Computed values

Q: What does optB88-vdW//r2SCAN+rVV10 give for the reaction MoCl5 → MoCl4* + Cl* at a full inhibitor layer of methanethiol (bound by MeSH → CH3S* + ½ H2; 6.2 per nm²) on clean (100)-oriented TiN surface (1.78 nm² surface unit cell) (remark: not checked against measurements; the top may be a constrained point on the way into the layer)?
A: The transition-state energy (relative to the separated reactants) is -1.08 eV and the shift of the transition-state energy by the inhibitor (inhibited less uninhibited surface, each at its best site) is 3.99 eV.

Task: estimate the PBE0-D3(BJ) on r2SCAN+rVV10 geometries result for the reaction Si-O + HF → Si-F + H-O of one molecule with one Si-O bond in amorphous SiO₂ (OH/Si = 1/6, modeled as Si₃₆O₇₅H₆) (one typical bond, r = 1.62 Å, θ(Si–O–Si) = 131°, nearest neighbors of attacked Si: 4 O, of leaving O: 2 Si) (remark: barely checked against measurements; the glass is a bond-switching model; probably about 0.2 eV too low, to judge by coupled cluster on molecules; the attacked bond doesn't fully break).
Answer: transition-state energy (relative to the free gas and the empty glass) 1.08 eV and activation barrier (from the molecule's lowest state beside the bond) 0.73 eV

Q: What does r2SCAN+rVV10 give for the reaction PH3(g) → PH2* + H* (dissociative adsorption; PH2 goes to the Si atom and H to the C atom) at the two atoms of one dimer (bare Si and bare C) on clean Si(001) 2×1 (surface cell area 2.36 nm²) (remark: this method missed its lab check on barriers)?
A: The transition-state energy (relative to the separated reactants) is -0.28 eV and the reverse barrier is 2.19 eV.

Q: What does rev-vdW-DF2//r2SCAN+rVV10 give for the reaction [C4H9O3P]H* + Hf(OtBu)4 → [C4H9O3P]Hf(OtBu)3* + tBuOH (Hf(OtBu)4 = tetrakis(tert-butoxo)hafnium) at a full inhibitor layer of butylphosphonic acid (bound by BuPO3H2 + OH* → PC4H10O3* + H2O; 3.4 per nm²) on non-crystalline SiO₂ with 4.1 surface OH groups per square nanometer (1.45 nm² surface unit cell) (remark: not checked against measurements; one patch of a glass that a learned potential made; the slab has a lower form; the top may be a constrained point on the way into the layer)?
A: The transition-state energy (relative to the separated reactants) is -0.23 eV.

Q: What does r2SCAN+rVV10 give for the reaction O-H* + Si2H6 → O-SiH3* + SiH4 on non-crystalline Al₂O₃ with 7.2 surface OH groups per square nanometer (1.11 nm² surface unit cell) (remark: this method missed its lab check on barriers; one patch of a glass that a learned potential made; other bonds change too; the slab has a lower form)?
A: The transition-state energy (relative to the separated reactants) is 0.31 eV.

Task: estimate the optB88-vdW//r2SCAN+rVV10 result for the reaction Ru(EtCp)2 → Ru(EtCp)* + EtCp* (Ru(EtCp)2 = bis(ethylcyclopentadienyl)ruthenium) at a full inhibitor layer of butanethiol (bound by BuSH → C4H9S* + ½ H2; 5.9 per nm²), less one molecule per cell, on clean molybdenum (110) surface (1.54 nm² surface unit cell) (remark: not checked against measurements; from a constrained structure, not a true saddle; the inhibitors move aside, over an unknown barrier; the top may be a constrained point on the way into the layer).
Answer: transition-state energy (relative to the separated reactants) 2.65 eV and shift of the transition-state energy by the inhibitor (inhibited less uninhibited surface, each at its best site) 4.83 eV

Task: estimate the optB88-vdW//r2SCAN+rVV10 result for the reaction MoO2Cl2 → MoO2Cl* + Cl* at a full inhibitor layer of butanal (bound by butanal → C4H7O* + ½ H2; 4.0 per nm²) on clean tungsten (110) surface (1.48 nm² surface unit cell) (remark: not checked against measurements).
Answer: transition-state energy (relative to the separated reactants) -0.36 eV, activation barrier (from the adsorbed state) 1.00 eV and reaction energy (from the separated reactants to the adsorbed products) -1.05 eV

Q: What does optB88-vdW//r2SCAN+rVV10 give for the reaction Ru(EtCp)2 → C14H17Ru* + H* (by C-H scission; Ru(EtCp)2 = bis(ethylcyclopentadienyl)ruthenium) at a full inhibitor layer of 1-hexyne (bound by BuCCH → C6H9* + ½ H2; 6.3 per nm²) on clean ruthenium (0001) surface (1.57 nm² surface unit cell) (remark: not checked against measurements; a surface atom is drawn up, over an unknown barrier; from a constrained structure, not a true saddle)?
A: The transition-state energy (relative to the separated reactants) is 4.65 eV, the activation barrier (from the adsorbed state) is 5.44 eV and the shift of the transition-state energy by the inhibitor (inhibited less uninhibited surface, each at its best site) is 6.33 eV.

Task: estimate the rev-vdW-DF2//r2SCAN+rVV10 result for the reaction N-H* + HfCp(NMe2)3 → N-Hf(C5H5)(NMe2)2* + HNMe2 (HfCp(NMe2)3 = (cyclopentadienyl)tris(dimethylamido)hafnium) at a full inhibitor layer of acetylacetone (enol) (bound by Hacac + NH2* → C5H7O2* + NH3; 3.4 per nm²), less one molecule per cell, on amorphous Si₃N₄ with surface densities of 4.3 NH₂ and 4.3 NH per nm² (1.16 nm² surface unit cell) (remark: not checked against measurements; from a constrained structure, not a true saddle; its edge-sharing tetrahedra may be unusually reactive; one patch of a glass that a learned potential made; the slab has a lower form).
Answer: transition-state energy (relative to the separated reactants) 1.57 eV, activation barrier (from the adsorbed state) 2.35 eV and shift of the transition-state energy by the inhibitor (inhibited less uninhibited surface, each at its best site) 1.88 eV

Q: What does r2SCAN+rVV10 give for the reaction Si-CH3 + HBr → Si-Br + CH4 of one molecule with one Si-CH3 bond in amorphous carbon-doped silicon oxide (SiCOH) with a methyl/Si molar ratio of two thirds (represented by Si₂₇C₁₈O₄₅H₅₄) (min. found across such bonds) (remark: barely checked against measurements; the glass is a bond-switching model; probably about 0.2 eV too low, to judge by coupled cluster on molecules)?
A: The transition-state energy (relative to the free gas and the empty glass) is 1.18 eV.

Q: What does ωB97M-V//r2SCAN+rVV10 give for the reaction O-H* + MoO2Cl2 → O-MoO2Cl* + HCl at a full inhibitor layer of butylphosphonic acid (bound by BuPO3H2 + OH* → PC4H10O3* + H2O; 3.3 per nm²) on non-crystalline HfO₂ with 6.7 surface OH groups per square nanometer (1.19 nm² surface unit cell) (remark: not checked against measurements; one patch of a glass that a learned potential made)?
A: The transition-state energy (relative to the separated reactants) is -0.01 eV, the activation barrier (from the adsorbed state) is 0.83 eV, the shift of the transition-state energy by the inhibitor (inhibited less uninhibited surface, each at its best site) is 1.08 eV, the reaction energy (from the separated reactants to the adsorbed products) is -0.12 eV and the reaction energy (from the separated reactants to the separated products) is -0.02 eV.

Q: What does r2SCAN+rVV10 give for the reaction Si-O + H2O → Si-OH + H-O of one molecule with one Si-O bond in methyl-terminated OSG (SiCOH) with Me/Si = 1.0 (Si₂₂C₂₂O₃₃H₆₆ cell) (typical-bond average, N = 3) (remark: barely checked against measurements; the glass is a bond-switching model; probably about 0.2 eV too low, to judge by coupled cluster on molecules)?
A: The transition-state energy (relative to the free gas and the empty glass) is 1.26 eV and the activation barrier (from the molecule's lowest state beside the bond) is 1.61 eV.